DFT results

## gas-phase dissociative electron attachment e⁻ + ScCl2(NEt2) → ScCl(NEt2) + Cl⁻
r2SCAN-D4//ωB97X-D3(BJ) results
remark: not checked against measurements
Eth (thermochemical, 0 K): 1.73 eV

## gas-phase dissociative ionization e⁻ + CrCp(CO)(NO) → Cr(CO)(NO) + Cp⁺ + 2 e⁻
B2GP-PLYP-D3(BJ)//ωB97X-D3(BJ) results
remark: not checked against measurements
Eth (thermochemical, 0 K): 11.68 eV